formula  space group  method  E_f [eV atom⁻¹]
Co₄MoTi  P-6m2  SevenNet-l3i5 (machine-learned potential)  -0.2
Ta4NiSi  P4/mcc  DFT (PBE)  -0.4